Simulation summary

With r2SCAN meta-GGA, we obtain for the Mössbauer signal from 99Ru nuclei in Ta5Fe4Ru in P4/mmm, No. 123 a Ru Mössbauer isomer shift with respect to ruthenium metal of 0.03 mm/s, an electric quadrupole interaction parameter eQV_zz for ruthenium of -0.06 mm/s, an EFG Vzz (Ru) of -0.80 ×10²¹ V/m² and an asymmetry parameter η of the Ru EFG tensor of 0.00.